Computed values

formula & case & theory & remark & solute segregation energy at the fracture surface, lowest-energy site of both surfaces, relative to a substitutional site in bulk W (negative means attraction to the surface) [eV] \\
\hline
sigma-9 (114)[1-10] symmetric tilt grain boundary in bcc W containing Ti & one solute atom per 0.85 nm² & r²SCAN & not checked against measurements & -0.64 \\